cubic scandium trialuminide (Pm-3m), freestanding (111) thin film (t = 1.89 nm), 8 atomic planes, ordered array of 3.5 O adatoms per nm² on the upper surface
functional: RPBE on rescaled r²SCAN geometries
remark: not checked against measurements
oxygen adsorption energy ΔE_ads per adatom (referenced to ½ O2, negative if favorable, without zero-point correction): -4.23 eV

cubic cobalt disilicide (Fm-3m), freestanding (111) thin film (t = 3.07 nm), 30-atomic-layer slab, Si-terminated on both sides, unrelaxed spacing of 0.77 Å to the subsurface Co layer, ordered O adlayer of 8.2 atoms/nm² on the top surface
functional: RPBE on rescaled r²SCAN geometries
remark: not checked against measurements
oxygen adsorption energy ΔE_ads per adatom (referenced to ½ O2, negative if favorable, without zero-point correction): -2.21 eV

Ru (P63/mmc), free-standing 1.07 nm thick (0001) film, 5 atomic layers, with 7.9 O atoms/nm² adsorbed in an ordered layer on the top face
functional: r2SCAN meta-GGA
remark: not checked against measurements
oxygen adsorption energy ΔE_ads per adatom (referenced to ½ O2, negative if favorable, without zero-point correction): -2.89 eV